Simulation summary

Calculations on a two-dimensional crystal of Sn2SSe [Amm2] (1 layer thick) with DFT (LDA) (remark: doubtful) yield an IP of 4.41 eV.
With DFT (LDA), we obtain for the CdHgSSe(11-20) surface [P3m1] (4.2 Å thin film) an IP of 6.06 eV.
With r2SCAN+D3(BJ), we obtain for a sheet of Sb2SeTe2 [R3m] (3 layers) (remark: doubtful) an IP of 5.35 eV.
Calculations on the indium phosphide(110) surface (16.9 Å thin film) with DFT-PBE yield an IP of 5.17 eV. When the (110) surface of InP (F-43m) is measured, the ionisation energy is 5.69 eV (zincblende, (110) face, 300 K, photoemission).